DFT results

We ran PET-MAD-S 1.6 (machine-learned potential) on Ga2InN2As (P3m1, No. 156) (remark: without LO-TO splitting) and found that its highest zone-center phonon is 624 cm-1. We ran hybrid DFT (HSE06) on Pb2Hg4Se3S3 (P1, No. 1) (+1% biaxial strain in the (001) plane) and found that its calculated band gap is 1.86 eV. When Hg2Cd2Se3Te (Pm, No. 6) (+1.5% biaxial strain in the (100) plane, other dimensions held) is calculated with PET-OMAD-S+D3(BJ) (machine-learned potential) (remark: without LO-TO splitting), the highest zone-center phonon is 188 cm-1. When ZnYGaSe2STe (P1) is calculated with DFT (PBEsol), the volume is 26.0 Å³/atom. We ran rMS-RPBEl on LiHfRhPb (F-43m, No. 216) and found that its volume is 17.1 Å³/atom. We ran DFT (r2SCAN) on Zr3C2 (P-3m1, No. 164) (-0.75% biaxial strain in the (11-20) plane) (remark: without LO-TO splitting) and found that its highest zone-center phonon is 567 cm-1. We ran HISS on Zr3Mg (Pmmm) and found that its lowest optical phonon at the zone centre (negative if imaginary) is 109.2 cm⁻¹. When CuBC4N4 (P-43m, No. 215) (+2.4% biaxial strain in the (111) plane, other dimensions held) is calculated with hybrid DFT (HSE06), the calculated smallest direct gap is 4.881 eV. We ran DFT (r2SCAN) on RbLiCl2 (P4/nmm, No. 129) (+0.8% uniaxial strain along [001]) and found that its energy relative to the unstrained cell is 0.207 meV/atom and its uniaxial stress, positive in tension is 0.314 GPa. When Ag3Cu (I4/mmm, No. 139) is calculated with r2SCAN+rVV10, the volume is 15.6 Å³/atom. When BaTeI (Immm, No. 71) is calculated with PBEsol+D3(BJ), the lowest optical phonon at the zone centre (negative if imaginary) is 22.85 cm⁻¹. When Mg4Hg2Te3S3 (P1, No. 1) is calculated with hybrid DFT (HSE06), the calculated band gap is 1.90 eV. When KNa2VO4 (I-42m) (at 2.5 GPa) is calculated with hybrid DFT (HSE06) (remark: without LO-TO splitting), the highest zone-center phonon is 870 cm-1. We ran r2SCANh on Pd2P4S11O (P2, No. 3) (remark: doubtful: the cell and its end members may not have kept one structure) and found that its energy of mixing from PdP2O6 and PdP2S6 in the Pmna structure is 16.24 meV/atom. We ran hybrid DFT (HSE06) on Pb4SSe2Te (P4/mmm, No. 123) and found that its calculated band gap is 0.51 eV. We ran r2SCAN+rVV10 on Fe2Co3Pt (P4mm) and found that its magnetic moment is 2.01 μB/atom.